Simulation summary

r2SCAN meta-GGA run on IrB [No. 63] finished: share of sunlight that a flat surface absorbs = 54 %, plasmonic quality −ε1/ε2 at 633 nm = 0.00, reflectance at 633 nm = 47 %, transmittance of daylight through a film 10 nm thick = 23 %, contrast of the reflectance between polarisations at 633 nm = 9 points, mean ε2 of the transitions between bands from 800 to 2500 nm = 7.4
r2SCAN+rVV10 run on ordered PbZr₀.₅Ti₀.₅O₃ [No. 146] finished: density = 8.11 g/cm³, energy above competing phases = 24 meV/atom, cohesive energy = 6.09 eV/atom
r2SCAN meta-GGA run on TiFeOsSi [No. 156] finished: density = 10.70 g/cm³, energy above competing phases = 48 meV/atom, cohesive energy = 6.12 eV/atom
r2SCAN+rVV10, averaged at 300 K run on Mg₃Ga₄Se₄S₅ [No. 164] finished: mean hole mass = 2.39 mₑ
r2SCAN+rVV10 with independent particles and r2SCAN+rVV10's gap run on KTlTe₂ [No. 187], gap: own, wavelength: 2000, thickness: 500 finished: electronic permittivity by independent particles = 7.46
r2SCAN+rVV10 run on CaGeP₂S₆ [No. 146] finished: formation energy = -0.7 eV/atom
r2SCAN, quasi-harmonic to first order run on CoNiBeSi [P4/nmm] finished: mean linear thermal expansion at 300 K by r2SCAN = 9.8 10⁻⁶/K, mean linear thermal expansion from 300 to 1000 K by r2SCAN = 11.1 10⁻⁶/K, mean Grüneisen parameter at 300 K by r2SCAN = 1.76, thermal pressure coefficient at 300 K by r2SCAN = 6.34 MPa/K
a calculation of effective masses (r2SCAN on HSE06's structure, without spin-orbit coupling) run on Sr₂AlSbO₆ [No. 87] finished: hole mass in the lightest direction = 1.04 mₑ, hole mass in the heaviest direction = 2.16 mₑ, holes' distance to the next band at their edge = 0.00 eV, electrons' least distance to the next band, among the states near their edge = 2.79 eV, holes' least distance to the next band, among the states near their edge = 0.00 eV
HSE06 hybrid DFT run on delafossite CuRhO₂ [No. 166] finished: theoretical least direct gap = 3.04 eV, density = 7.07 g/cm³
r2SCAN+rVV10 run on Zr5Te4 [I4/m] finished: width of the hyperbolic range of photon energy = 0.00 eV, chroma C* = 7, lightness L* = 71, redness a* = 4, yellowness b* = 6, least plasma energy over polarisations = 2.44 eV
r2SCAN meta-GGA run on PdPtGe₂Se₂ [No. 4] finished: electronic permittivity = 22.49
r2SCAN meta-GGA run on AcIn₃ [No. 221] finished: formation energy = -0.5 eV/atom